r2SCAN+SOC predicts that La3P2Te (space group Immm) has a volume of 29.9 Å³/atom.